Computed values

PET-OMat-S (machine-learned potential) predicts that a trigonal MgZnSSe(11-20) slab in P3m1 (8.1-Å-thick slab) has a surface energy of 0.39 J/m². GGA-PBE predicts that rhombohedral RbCl in R-3m (at a (111) biaxial strain of +1%) has a theoretical widest gap near the Fermi level of 4.743 eV and a theoretical gap between filled and empty levels of 4.743 eV. When unstrained RbCl (NaCl type, Fm-3m) is measured, the band gap is 8.2 eV. GGA-PBE gives a monoclinic InGaO3(100) slab in C2/m (6.3-Å-thick slab) an ionization potential of 6.69 eV. WC predicts that an orthorhombic Ge5Si(010) slab in Imm2 (hydrogen-terminated film, 12.1 Å thick) has an electron affinity of 3.63 eV. r²SCAN gives the neutral O interstitial in marcasite FeTe2 in Pnnm (simulation box of 24 atoms) a largest shift of a host atom of 0.533 Å. GGA-PBE predicts that a gamma-Nb4N3(100) slab (10.9-Å-thick slab) has a density of states within about 0.2 eV of the Fermi level of 0.459 states/eV per atom. HSE gives trigonal Sn3GeSi2 in P3m1 a theoretical widest gap near the Fermi level of 0.467 eV and a theoretical gap between filled and empty levels of 0.467 eV. r2SCAN+D3(BJ) predicts that monoclinic In5GaSe6 in Cm has a mean electron mass of 0.12 electron masses. PET-OMAD-S (machine-learned potential) gives an orthorhombic LiB2C4(010) slab in Amm2 (3.9-Å-thick slab) a surface energy of 3.79 J/m². PBE+D3(BJ) gives monoclinic MoReS4 in Cm a lattice constant a of 12.15 Å, a lattice constant b of 3.119 Å, a lattice constant c of 5.462 Å, a density of 6.662 g/cm³, a mean distance to the nearest neighbour of 2.386 Å and a β of the conventional cell of 98.74 °. GGA-PBE gives a delta-Pd2Al3(0001) slab (10.4-Å-thick slab) a surface energy of 1.42 J/m². r²SCAN gives the (001) surface of Cd in I4/mmm (13.0 Å film) a density of states within about 0.2 eV of the Fermi level of 0.369 states/eV per atom.